First-principles data

Crystal & Case & Method & Remark & Result \\
\hline
aqueous cleavage of the Si-O bond of Si(OSi(OH)3)2(OH)-OSi(OH)3 (a cluster model of SiO2) by water (helped by H3PO4) & 3 further explicit waters, etchant at 1 mol/L, associative path & LC-ωPBE-D3(BJ)/SMD//B3LYP-D4 & this method missed its lab check; the change with temperature is unreliable & log10 of the Eyring rate constant per bond (s⁻¹) at 80 °C and 1 M etchant -0.8; log10 of the Eyring rate constant per bond (s⁻¹) at 160 °C and 1 M etchant -0.7 \\
hydrolytic Si–Si scission of SiF$_{3}$-Si(SiH$_{3}$)$_{2}$GeH$_{3}$, a cluster model for SiGe, in water & 3 further explicit waters, in pure water, associative path & r2SCAN-D4/SMD//B3LYP-D4 & this method missed its lab check; the change with temperature is unreliable & log10 of the per-bond transition state theory rate in s⁻¹ at 80 °C in pure H2O 1.7; log10 of the per-bond transition state theory rate in s⁻¹ at 160 °C in pure H2O 2.3 \\
Si–O bond cleavage in Si(OSiH$_{3}$)(OH)$_{2}$-OSiH$_{3}$ (a cluster model of SiO$_{2}$) by HF$_{2}$⁻ in aqueous solution & no further explicit waters, etchant at 1 mol/L, associative path & PBE0-D3(BJ)/SMD//B3LYP-D4 & this method missed its lab check; the change with temperature is unreliable; with so few waters the barrier may be far off & log10 of the Eyring rate constant per bond (s⁻¹) at 80 °C and 1 M etchant 6.0 \\
the aqueous cleavage of the Si-H bond of SiH3-H by acid hydrolysis with H3O⁺ & 3 further explicit waters, etchant at 1 mol/L, direct path with no adduct & LC-ωPBE-D3(BJ)/SMD//B3LYP-D4 & this method missed its lab check; the change with temperature is unreliable; probably too high, as the hydronium must stay beside the bond & log10 of the Eyring rate constant per bond (s⁻¹) at 80 °C and 1 M etchant -8.0; log10 of the Eyring rate constant per bond (s⁻¹) at 160 °C and 1 M etchant -5.6 \\
aqueous oxidation of the Ge-Ge bond of Ge(OGeH3)2(GeH3)-GeH3 (a cluster model of germanium under its native oxide) by peracetic acid & 3 further explicit waters, etchant at 1 mol/L, multistep oxidation & ωB97M-V/C-PCM//B3LYP-D4 & this method missed its lab check; the change with temperature is unreliable; probably too high, as this functional overestimates saddles with a long O-O bond; ωB97M-V's barriers for Ge and SiGe are far above those from measured etch rates & log10 of the Eyring rate constant per bond (s⁻¹) at 80 °C and 1 M etchant -3.3 \\
cleavage of the Si(OH)$_{2}$-Si back bond (the Si-Si bond) by aqueous HF and H$_{3}$O⁺ on an edge of a ten-atom Si cluster capped with H, representing a Si(100) face & 3 further explicit waters, etchant at 1 mol/L, its parts already together, associative path & LC-ωPBE-D3(BJ)/SMD//B3LYP-D4 & this method missed its lab check; the change with temperature is unreliable; a lower path may exist & decadic logarithm of the Eyring–Polanyi rate per bond in s⁻¹ at 80 °C with the pre-formed etchant complex at 1 mol dm⁻³ -4.4 \\
water-induced Si–O bond rupture in a low-κ organosilicate modeled as a Si(CH$_{3}$)$_{2}$F-OSiH$_{3}$ cluster in aqueous solution & 3 further explicit waters, in pure water, associative path & ωB97M-V/C-PCM//B3LYP-D4 & this method missed its lab check; the change with temperature is unreliable & log10 of the per-bond transition state theory rate in s⁻¹ at 80 °C in pure H2O -3.9; log10 of the per-bond transition state theory rate in s⁻¹ at 160 °C in pure H2O -2.4 \\
acid hydrolysis of the Si–N bond in the silicon nitride cluster model Si(NH$_{2}$)$_{3}$-NH$_{2}$ by H$_{3}$O⁺ in aqueous solution & 2 further explicit waters, etchant at 1 mol/L, associative path & ωB97M-V/C-PCM//B3LYP-D4 & this method missed its lab check; the change with temperature is unreliable; ωB97M-V's Si-N barriers are far below those from measured etch rates & log10 of the Eyring rate constant per bond (s⁻¹) at 80 °C and 1 M etchant 8.5; log10 of the Eyring rate constant per bond (s⁻¹) at 160 °C and 1 M etchant 9.6 \\
SiGe etching by aqueous OH⁻ plus N(CH$_{3}$)$_{4}$⁺ (cluster Ge(OH)$_{3}$-SiH$_{3}$, Ge-Si bond broken) & 3 further explicit waters, etchant at 1 mol/L, its parts already together, associative path & ωB97M-V/C-PCM//B3LYP-D4 & this method missed its lab check; the change with temperature is unreliable; ωB97M-V's barriers for Ge and SiGe are far above those from measured etch rates & decadic logarithm of the Eyring–Polanyi rate per bond in s⁻¹ at 80 °C with the pre-formed etchant complex at 1 mol dm⁻³ 0.7 \\
oxidation of the Ge–Si bond in GeH$_{2}$(SiH$_{3}$)-SiH$_{3}$ (a cluster model of SiGe) by aqueous H$_{2}$O$_{2}$ in the presence of H$_{3}$O⁺ & 3 further explicit waters, etchant at 1 mol/L, its parts already together, one-step oxidation & r2SCAN-D4/SMD//B3LYP-D4 & this method missed its lab check; the change with temperature is unreliable; another saddle is lower in this method; ωB97M-V's barriers for Ge and SiGe are far above those from measured etch rates & decadic logarithm of the Eyring–Polanyi rate per bond in s⁻¹ at 80 °C with the pre-formed etchant complex at 1 mol dm⁻³ -3.1 \\
wet-etch step in which aqueous F⁻ breaks the Si-N bond of the SiCN cluster model Si(OH)$_{3}$-N(CH$_{3}$)SiH$_{3}$ & 3 further explicit waters, etchant at 1 mol/L, associative path & LC-ωPBE-D3(BJ)/SMD//B3LYP-D4 & this method missed its lab check; the change with temperature is unreliable; ωB97M-V's Si-N barriers are far below those from measured etch rates & log10 of the Eyring rate constant per bond (s⁻¹) at 80 °C and 1 M etchant 1.1 \\
Si(OH)$_{2}$F–OSiH$_{3}$ + H2O (aqueous Si–O cleavage, SiO$_{2}$ cluster model) & no further explicit waters, etchant at 1 mol/L, associative path & r2SCAN-D4/SMD//B3LYP-D4 & this method missed its lab check; the change with temperature is unreliable & log10 of the per-bond transition state theory rate in s⁻¹ at 80 °C in pure H2O -5.3; log10 of the per-bond transition state theory rate in s⁻¹ at 160 °C in pure H2O -2.9 \\
oxidation of the Si-Si bond of a cluster-model native oxide of silicon, SiH(OSiH$_{3}$)(SiH$_{3}$)-SiH$_{3}$, by H$_{2}$O$_{2}$ with added NH$_{3}$ in water & 3 further explicit waters, etchant at 1 mol/L, its parts already together, multistep oxidation & r2SCAN-D4/SMD//B3LYP-D4 & this method missed its lab check; the change with temperature is unreliable & decadic logarithm of the Eyring–Polanyi rate per bond in s⁻¹ at 80 °C with the pre-formed etchant complex at 1 mol dm⁻³ 6.7 \\
Si–O scission in Si(OH)F$_{2}$-OH by H$_{2}$PO$_{4}$⁻(aq) & 3 further explicit waters, etchant at 1 mol/L, associative path & LC-ωPBE-D3(BJ)/SMD//B3LYP-D4 & this method missed its lab check; the change with temperature is unreliable & log10 of the Eyring rate constant per bond (s⁻¹) at 80 °C and 1 M etchant 6.5; log10 of the Eyring rate constant per bond (s⁻¹) at 160 °C and 1 M etchant 6.2 \\
NH$_{4}$⁺-assisted cleavage by F⁻ of the Si–Ge bond in a SiH(OH)$_{2}$-GeH$_{3}$ cluster representing SiGe in water & 3 further explicit waters, etchant at 1 mol/L, its parts already together, associative path & LC-ωPBE-D3(BJ)/SMD//B3LYP-D4 & this method missed its lab check; the change with temperature is unreliable; ωB97M-V's barriers for Ge and SiGe are far above those from measured etch rates & decadic logarithm of the Eyring–Polanyi rate per bond in s⁻¹ at 80 °C with the pre-formed etchant complex at 1 mol dm⁻³ 3.5 \\
the aqueous oxidation of the Ge-Ge bond of Ge(OGeH3)2(GeH3)-GeH3 (a cluster model of germanium under its native oxide) by H2O2 & 3 further explicit waters, etchant at 1 mol/L, multistep oxidation & r2SCAN-D4/SMD//B3LYP-D4 & this method missed its lab check; the change with temperature is unreliable; ωB97M-V's barriers for Ge and SiGe are far above those from measured etch rates & log10 of the Eyring rate constant per bond (s⁻¹) at 80 °C and 1 M etchant -1.9 \\